Simulation summary

Crystal, Symmetry, Case, Method, Result
TiNbCuRuAl4, Pmm2, 1 + 1 superlattice, DFT-PBE, average DOS within approximately ±0.4 eV of the Fermi level 0.610 states/eV per atom
Al2SbAs, Pmc21, 1 + 1 superlattice, DFT-PBE, crystallographic density Dx 3.902 g/cm3; average nearest-neighbor distance 2.539 Å; a 4.218 Å; unit cell dimension b 7.298 Å; lattice constant c 6.930 Å; Sb–neighbour distance averaged over the 4 closest atoms 2.670 Å